Computed values

the gas-phase oxidative addition Pt(CH3)2(CO)2 + Si2H6 → Pt(SiH3)2(CH3)2(CO)2 / PW6B95-D3(BJ)//ωB97X-D3(BJ) (remark: the same calculation in ωB97M-V missed its lab check on transition metals' reaction enthalpies) / reaction enthalpy at 298 K -10.1 kJ/mol
atomic I adsorbed on Ru/Si-terminated CsCl-type RuSi(110) precovered with 12.3 F per nm², 0.97 nm² cell / optB88-vdW//rev-vdW-DF2 (remark: the same calculation in rev-vdW-DF2 missed its lab check on clean surfaces; the surface itself rearranges; the layer rearranges into a lower form than its reference; the layer has a lower arrangement that the search missed; may include a further rebuilding of the surface) / adsorption energy (negative if bound) -2.44 eV / change in adsorption energy from the clean surface (positive if weaker) 0.23 eV
zinc-blende GaAs in F-43m, Si on As's site next to Zn on Ga's site, charge -1, spin 1/2, about C3v symmetry, nucleus: Ga with 4 As at 2.45 to 2.46 Å, 6.14 Å from the atom with the most spin, mean of 3 alike / DFT-HSE06 (remark: the isotropic part lacks core polarization) / principal ⁶⁹Ga hyperfine value (smallest in size) 5.90 MHz / principal ⁶⁹Ga hyperfine value (middle in size) 6.32 MHz / principal ⁶⁹Ga hyperfine value (largest in size) 13.7 MHz
amorphous In-Ga oxide (In:Ga = 1:2), O atom (bonded to 1 In and 3 Ga; 2.49 Å from the defect) at an O vacancy holding two H (charge 0; as two H on metals; the missing O was bonded to 1 In and 2 Ga; nearest metals Ga at 2.0 Å, Ga at 2.2 Å, In at 2.3 Å, Ga at 2.8 Å and Ga at 3.5 Å) / DFT-r2SCAN (remark: not checked against measurements; a learned potential made the glass; with the core hole its sign may differ) / initial-state O 1s binding-energy shift (relative to its element's mean in the defect-free film) 0.44 eV / initial-state O 1s binding-energy shift (relative to the same atom without the defect) -0.14 eV
F-terminated Ge(110) (one F per surface Ge atom), etch step (*Ge)(*GeF)2GeF + HCl(g) → (*Ge)(*GeF)GeClF + *GeHF (HCl breaking the Ge-Ge chain bond), cell area 1.36 nm² / r²SCAN+rVV10 (remark: not checked against measurements) / adsorption energy before reaction (negative if bound) -0.35 eV / reaction energy (from the separated reactants to the product) 0.32 eV
the gas-phase ligand exchange ZrH3Cl + AlH3 → ZrH4 + AlH2Cl / PBE0-D3(BJ)//ωB97X-D3(BJ) (remark: not checked against measurements) / reaction enthalpy at 298 K 61.8 kJ/mol
orthorhombic PbZrO3, Na_i center / DFT-r2SCAN (remark: this charge state isn't settled) / Bader charge of the Na atom (defect charge -1) 0.81 e
Ta(CH3OH)(CH3O)2(NH2)* decomposition to Ta(CH3O)2(NH2)* and CH3OH* over the N-terminated (10-11) facet of epsilon-TaN / harmonic transition-state theory on RPBE//rev-vdW-DF2 / log10 of the forward rate constant in s⁻¹ (200 °C) 13.0 / log10 of the forward rate constant in s⁻¹ (300 °C) 13.1 / log10 of the forward rate constant in s⁻¹ (400 °C) 13.1 / log10 of the backward rate constant in s⁻¹ (300 °C, per site at unit coverages) 2.2
InGaZnO4 in P2/m, (W_In–N_O) defect complex, Ga and Zn ordered in rows, charge +1, spin 1/2, on the In site with 6 O at a mean 2.19 Å and the O site with 1 Ga and 3 In at a mean 2.15 Å, about Cs symmetry, nucleus: Ga with 4 O at 1.88 to 2.08 Å and 1 N at 2.04 Å, 3.48 Å from the atom with the most spin / PBEsol on HSE06 geometries (remark: sensitive to the k-mesh) / quadrupole coupling eQVzz/h of ⁶⁹Ga 8.41 MHz / net spin on the atom (in its Voronoi cell) -0.001 electrons
gaseous TiHCl, name: chlorohydridotitanium / binary-encounter-Bethe (BEB) theory on G0W0 levels//ωB97X-D3(BJ) (remark: not checked against measurements) / total electron-impact ionization cross section at 70 eV 8.47 Å² / total electron-impact ionization cross section at 100 eV 8.09 Å² / total electron-impact ionization cross section at 200 eV 6.31 Å² / total electron-impact ionization cross section at 500 eV 3.68 Å² / total electron-impact ionization cross section at 1000 eV 2.23 Å²
Ti in P63/mmc, free-standing 0.59 nm diameter [10-10] nanowire, 8 atoms per repeat, 300 K, current along the wire / RPBE on rescaled r²SCAN geometries (remark: not checked against measurements; partly reconstructed from the ideal cut) / ballistic conductance (Fermi level shifted by -0.2 eV) 2.36 G₀ / ballistic conductance (Fermi level shifted by -0.1 eV) 1.18 G₀ / ballistic conductance (Fermi level shifted by +0.1 eV) 0.735 G₀ / ballistic conductance (Fermi level shifted by +0.2 eV) 0.824 G₀
sapphire (Al₂O₃), Bi dopant on an Al site, charge +1, spin 1/2, about C3 symmetry, nucleus: Al with 6 O at 1.80 to 1.98 Å, 2.96 Å from the atom with the most spin, mean of 3 alike / DFT-HSE06 (remark: the isotropic part lacks core polarization) / isotropic ²⁷Al hyperfine coupling a -4.53 MHz / axial ²⁷Al hyperfine coupling b (A∥ = a + 2b) 0.31 MHz
NbSi2 in P6_222, vacancy-assisted In migration, on the Si sublattice, in a pair with one Si vacancy / DFT-r2SCAN / Bader charge of In (in the lowest state) 0.04 e / magnetic moment of In (in the lowest state) 0 μB / relaxation volume (in the lowest state) 7.7 Å³ / shortest In-Nb distance (in the lowest state) 2.69 Å / shortest In-Si distance (in the lowest state) 2.71 Å
interstitial H in amorphous In-Ga oxide (In:Ga = 2:1), 180-atom sample no. 3, Fermi level at the conduction band minimum, against ½H2 / HSE06 (relaxed in HSE06) (remark: a learned potential made the glass; the activation energy is too high, to judge by measurements) / lowest formation energy plus long-range migration barrier (charge +1) -0.03 eV
free-standing ZrO2 slab (parent phase: polar orthorhombic Pca21, orientation: (100), cation layers: 6), polar axis along c, 1×2 supercell, clean surfaces, 1 Be substituting for Zr in the outermost cation layer, 1 O vacancy, both per 51 Å² supercell / PBEsol on r²SCAN+rVV10 geometries (remark: the same calculation in r2SCAN+rVV10 missed its lab check; the doped film is only metastable with the dopants in the middle; includes a rearrangement of a face with the dopants in the middle) / segregation energy from the film's middle (negative if favorable) -1.868 eV per Be
CuAl2 in I4/mcm, P randomly substituted for Al, 9% of Al sites, equivalent to 6.2 per 100 total lattice sites / DFT-PBEsol / density 4.56 g/cm³ / volume change from the perfect crystal with as many sites (uncertain by 0.5 points or more) -1.0 %
wet-etch step in which HF and H3O⁺ in water jointly break the Sn-O bond of the SnO2 cluster model Sn(OH)F2-OSn(OH)3, 1 M pre-complexed etchant, +3 explicit H2O, new metal-ligand bond forms first / r²SCAN-D4/SMD//B3LYP-D4 (remark: this method missed its lab check; includes the metal's uptake of water; the metal may hold too few waters; forms with a further bridge, which can be much lower, were left out) / Gibbs energy of the reactant complex relative to the separated reactants (25 °C) -162.3 kJ/mol / Gibbs energy of the intermediate relative to the separated reactants (with the bond whole and a new group other than water on the metal, 25 °C) -188.2 kJ/mol / Gibbs energy of the second transition state relative to the separated reactants (Sn-O breaks, 25 °C) -119.4 kJ/mol / Gibbs energy of the product complex relative to the separated reactants (25 °C) -179.2 kJ/mol
P on Si's site near the interface of SiO2 on the polar faces of 4H-SiC, 2.3 Å into the amorphous SiO2 from interface 2, the C face, (000-1), of 4H-SiC against SiO2, at a site bonded to 1 C + 3 O / HISS (remark: one site in one model; a metastable level in HSE06; the same calculation in HSE06 missed its lab check) / transition level above valence band of 4H-SiC (0/-1) 2.67 eV
amorphous gallium-zinc oxide (1:1 Ga:Zn), O atom (bonded to 2 Ga and 1 Zn; 3.17 Å from the defect) at an O vacancy holding one H (charge -1; as H on metal; the missing O was bonded to 2 Ga and 1 Zn; nearest metals Ga at 1.2 Å, Ga at 1.7 Å, Zn at 2.7 Å, Ga at 3.5 Å and Zn at 3.6 Å) / LAK on r²SCAN geometries (remark: such values missed their lab check; a learned potential made the glass; metals trap two of the electrons) / quadrupole coupling C_Q of ¹⁷O 4.75 MHz
Zr(cyclo[CCHCHCHCH])CpCl2 adsorbed on Al-terminated D023-ZrAl3(110) / rev-vdW-DF2 / longest Zr-Cl bond length within the adsorbate 2.77 Å
4H-SiC in P63mc, Mg on Si's site next to Mg on Si's site, 4H polytype, charge +1, spin 5/2, on the hexagonal site of Si and the quasi-cubic site of Si, about Cs symmetry, nucleus: Mg with 4 C at 2.08 to 2.13 Å, part of the defect, 2.08 Å from the atom with the most spin, mean of 2 alike / DFT-HSE06 / quadrupole coupling eQVzz/h of ²⁵Mg -6.75 MHz / field-gradient asymmetry η 0.20 / net spin on the atom (in its Voronoi cell) 0.134 electrons / net s spin on the atom (in its PAW sphere) -0.010 electrons / net p spin on the atom (in its PAW sphere) 0.050 electrons / net d spin on the atom (in its PAW sphere) 0.019 electrons
aqueous conversion of [Sc(C4H3O6)(H2O)4] (distorted capped trigonal prismatic, singlet, ligand bound by 1 alcohol O and 2 carboxyl O, protonated at alcohol O) to [Sc(C4H4O6)(OH)(H2O)2] (octahedral, singlet, ligand bound by 1 alcohol OH and 2 carboxyl O, protonated at alcohol O and coordinated alcohol O), balanced by liquid water; ligand, in any protonation state: L-tartrate / r²SCAN-D4/SMD//B3LYP-D4 with no outer waters (remark: not checked against measurements) / standard Gibbs energy change at 25 °C 5.6 kJ/mol
shorted MFM capacitor with a Pca21 Hf0.5Zr0.5O2(001) ferroelectric layer and SrVO3(001) electrodes (SrO termination), 8 cation planes thick, ordered alloy, cubic perovskite SrVO3 strained to fit the film, abrupt single-domain model, polarization counted from cubic fluorite / LDA on r²SCAN+rVV10 geometries (remark: the same calculation in HSE06 missed its lab check; the electrode is strained by up to 6.8%; sensitive to spin) / electron barrier (interface that the polarization points away from) 1.30 eV / electron barrier (interface that the polarization points toward) 2.02 eV / hole barrier (interface that the polarization points away from) 2.70 eV / hole barrier (interface that the polarization points toward) 1.98 eV
c-In2O3, (Ti_In–N_O) defect complex, charge +3, spin 1/2, on the In site with 6 O at a mean 2.19 Å, about C1 symmetry, nucleus: O with 4 In at 2.11 to 2.27 Å, 3.41 Å from the atom with the most spin / r²SCAN on HSE06 geometries (remark: in a test radical the isotropic part was over 25% off the all-electron value) / isotropic ¹⁷O hyperfine coupling a -3.32 MHz / axial ¹⁷O hyperfine coupling b (A∥ = a + 2b) -2.83 MHz